L12 Pt3In, Ti replacing In (Ti_In), 1 in every 8 substituted
functional: r2SCAN+SOC
density of states within about 0.4 eV of the Fermi level: 0.608 states/eV per atom

Bi3GaO6 (space group P21/c), N replacing O (N_O) (site 2 of 3), 1 in every 24 substituted
functional: DFT (PBEsol)
substitution energy: 4.29 eV

LaCu2InO4 (space group P-3m1), (11-20) surface, 9.0 Å film
functional: r2SCAN+rVV10
electron affinity: 3.20 eV

Ir2Rh9Co (space group P4/mmm), neutral Ir monovacancy (V_Ir), 48-atom supercell, referenced to the pure elements
functional: PET-OMat-S (machine-learned potential)
remark: not the ground state
formation energy: 1.58 eV

Pb3Nb2O8 (space group R-3m)
functional: TM
hole mass (harmonic mean over directions): 0.951 m_e

Heusler FeCo2Ge (space group Fm-3m), Pd substituting for Co, 1 in 16
functional: BEEF-vdW
density of states within about 0.4 eV of the Fermi level: 1.029 states/eV per atom
spin polarisation near the Fermi level: -64.39 %
net spin moment of the cell: 43.84 μB
largest spin moment on one atom: 2.879 μB

Ga2AlAs3 (space group C2221), Zn substituting for Ga (site 1 of 2), 1 in 8
functional: vdW-DF2
theoretical widest gap near the Fermi level: 0.858 eV
theoretical gap between filled and empty levels: 0.000 eV

CoNi2Se4 (space group C2/m)
functional: hybrid DFT (HSE06)
theoretical band gap: 0.00 eV

Se3S5 (space group P1)
functional: HSE06+D3(BJ)
electron effective mass: 0.33 electron masses

Ba2CrF6 (space group Cmce)
functional: r2SCAN0
magnetic moment: 0.44 μB per atom

VCu2 (space group P6/mmm), (11-20) face, t_film = 8.3 Å
functional: DFT (PBEsol)
work function: 5.07 eV

MAX-phase Mo2GaC
functional: r2SCAN+D3(BJ)-ATM+SOC
density of states within about 0.4 eV of the Fermi level: 0.542 states/eV per atom